Simulation summary

When WF6 adsorbed on a full inhibitor layer of acetic acid (bound by AcOH + OH* → C2H3O2* + H2O; 3.4 per nm²) on a-SiO2 (4.1 OH/nm²) (supercell area 1.45 nm², p_gas = 10 Pa) is calculated with transition-state theory on HSE06-D3(BJ)//r²SCAN+rVV10 (remark: not checked against measurements; one patch of a glass that a learned potential made; the slab has a lower form; with estimated vibrations), the log10 θ_mol,eq (fractional, non-reactive) at 400 °C is -9.1.